Simulation summary

Crystal	Symmetry	System	Theory	net magnetic moment μ [μ_B/atom]
MnSnSe3	R3, #146	under uniaxial strain of +2% in the [0001] direction	DFT-PBEsol	0.70